r2SCAN run on Cr3BO6 in Pnma (remark: without scattering by spins) finished: κ_lat along the a axis at 300 K from the phonon Boltzmann equation in r2SCAN = 32.67 W/(m K), component of the lattice thermal conductivity tensor along b at 300 K (DFT-r2SCAN, BTE) = 33.48 W/(m K), r2SCAN BTE lattice thermal conductivity along c at 300 K = 35.94 W/(m K), directionally averaged lattice thermal conductivity κl at 300 K for a monoisotopic composition (Peierls–Boltzmann equation, r2SCAN) = 34.59 W/(m K), lattice thermal conductivity along the most conductive direction at 300 K (BTE, r2SCAN) = 35.94 W/(m K)
r2SCAN run on rhombohedral CaMgS2 in R-3m, no. 166 finished: κ_lat along the a axis at 300 K from the phonon Boltzmann equation in r2SCAN = 8.94 W/(m K), component of the lattice thermal conductivity tensor along b at 300 K (DFT-r2SCAN, BTE) = 8.94 W/(m K), r2SCAN BTE lattice thermal conductivity along c at 300 K = 10.54 W/(m K), Λ50 at 300 K (phonon BTE, r2SCAN) = 15.2 nm, directionally averaged lattice thermal conductivity κl at 300 K for a monoisotopic composition (Peierls–Boltzmann equation, r2SCAN) = 9.85 W/(m K), relative weight of four-phonon processes in the scattering of heat-conducting phonons at 300 K (r2SCAN Boltzmann transport) = 18.4 %
r2SCAN run on hexagonal ZnWN2 in P6_3/mmc, no. 194 finished: κ_lat along the a axis at 300 K from the phonon Boltzmann equation in r2SCAN = 22.37 W/(m K), component of the lattice thermal conductivity tensor along b at 300 K (DFT-r2SCAN, BTE) = 22.37 W/(m K), r2SCAN BTE lattice thermal conductivity along c at 300 K = 7.06 W/(m K), Λ50 at 300 K (phonon BTE, r2SCAN) = 20.2 nm, directionally averaged lattice thermal conductivity κl at 300 K for a monoisotopic composition (Peierls–Boltzmann equation, r2SCAN) = 18.34 W/(m K), relative weight of four-phonon processes in the scattering of heat-conducting phonons at 300 K (r2SCAN Boltzmann transport) = 20.0 %
r2SCAN run on Ra3Cr2S6 in R-3c (remark: without scattering by spins) finished: κ_lat along the a axis at 300 K from the phonon Boltzmann equation in r2SCAN = 1.50 W/(m K), component of the lattice thermal conductivity tensor along b at 300 K (DFT-r2SCAN, BTE) = 1.50 W/(m K), r2SCAN BTE lattice thermal conductivity along c at 300 K = 2.84 W/(m K), directionally averaged lattice thermal conductivity κl at 300 K for a monoisotopic composition (Peierls–Boltzmann equation, r2SCAN) = 1.95 W/(m K), lattice thermal conductivity along the most conductive direction at 300 K (BTE, r2SCAN) = 2.84 W/(m K)
r2SCAN+rVV10 run on CdAlBiTe in R3m finished: κ_lat along the a axis at 300 K from the phonon Boltzmann equation in r2SCAN = 6.44 W/(m K), component of the lattice thermal conductivity tensor along b at 300 K (DFT-r2SCAN, BTE) = 6.44 W/(m K), r2SCAN BTE lattice thermal conductivity along c at 300 K = 5.74 W/(m K), Λ50 at 300 K (phonon BTE, r2SCAN) = 87.9 nm, directionally averaged lattice thermal conductivity κl at 300 K for a monoisotopic composition (Peierls–Boltzmann equation, r2SCAN) = 6.28 W/(m K), relative weight of four-phonon processes in the scattering of heat-conducting phonons at 300 K (r2SCAN Boltzmann transport) = 26.9 %
r2SCAN run on monoclinic Ca2InPN4 in P2_1, no. 4 finished: κ_lat along the a axis at 300 K from the phonon Boltzmann equation in r2SCAN = 7.24 W/(m K), component of the lattice thermal conductivity tensor along b at 300 K (DFT-r2SCAN, BTE) = 6.22 W/(m K), r2SCAN BTE lattice thermal conductivity along c at 300 K = 8.08 W/(m K), Λ50 at 300 K (phonon BTE, r2SCAN) = 63.4 nm, directionally averaged lattice thermal conductivity κl at 300 K for a monoisotopic composition (Peierls–Boltzmann equation, r2SCAN) = 7.15 W/(m K), relative weight of four-phonon processes in the scattering of heat-conducting phonons at 300 K (r2SCAN Boltzmann transport) = 4.7 %
r2SCAN run on Sr(N3)2 in Fddd finished: κ_lat along the a axis at 300 K from the phonon Boltzmann equation in r2SCAN = 1.55 W/(m K), component of the lattice thermal conductivity tensor along b at 300 K (DFT-r2SCAN, BTE) = 1.76 W/(m K), r2SCAN BTE lattice thermal conductivity along c at 300 K = 1.21 W/(m K), Λ50 at 300 K (phonon BTE, r2SCAN) = 7.8 nm, directionally averaged lattice thermal conductivity κl at 300 K for a monoisotopic composition (Peierls–Boltzmann equation, r2SCAN) = 1.51 W/(m K), relative weight of four-phonon processes in the scattering of heat-conducting phonons at 300 K (r2SCAN Boltzmann transport) = 50.0 %
r2SCAN run on hexagonal InGaO3 finished: κ_lat along the a axis at 300 K from the phonon Boltzmann equation in r2SCAN = 24.06 W/(m K), component of the lattice thermal conductivity tensor along b at 300 K (DFT-r2SCAN, BTE) = 24.06 W/(m K), r2SCAN BTE lattice thermal conductivity along c at 300 K = 22.06 W/(m K), Λ50 at 300 K (phonon BTE, r2SCAN) = 108.5 nm, directionally averaged lattice thermal conductivity κl at 300 K for a monoisotopic composition (Peierls–Boltzmann equation, r2SCAN) = 23.50 W/(m K), relative weight of four-phonon processes in the scattering of heat-conducting phonons at 300 K (r2SCAN Boltzmann transport) = 3.4 %